Compound	Case	Functional	Remark	Result
Co(CO)(NO)* → Co(CO)* + NO* on Si-terminated CoSi2(111)	-	r²SCAN+rVV10//rev-vdW-DF2	this method puts whole depositions too far uphill	reaction energy (each species adsorbed separately) -0.10 eV
Ru (0001), bare	reaction [C5H14NSi]* + Hf(MeCp)2Me(OMe) → Me* + [C5H14NSi]Hf(MeCp)2(OMe)* (Hf(MeCp)2Me(OMe) = methoxo(methyl)bis(methylcyclopentadienyl)hafnium) at a full inhibitor layer of (dimethylamino)trimethylsilane (bound by SiMe3(NMe2) → SiC5H14N* + ½ H2; 1.9 per nm²), simulation cell cross-section 1.57 nm²	optB88-vdW//r²SCAN+rVV10	not checked against measurements	reaction energy (from the separated reactants to the adsorbed products) 0.07 eV
formation of N(CH3)2* and SiCl* from SiClN(CH3)2* on (10-11)-oriented hexagonal MoSi2 with a terminating Si layer	-	rev-vdW-DF2	not checked against measurements	reaction energy (each species adsorbed separately) 0.00 eV
the reaction SiHCl* → SiH* + Cl* on Rh(111)	-	optB88-vdW//rev-vdW-DF2	not checked against measurements	reaction energy (each species adsorbed separately) -0.43 eV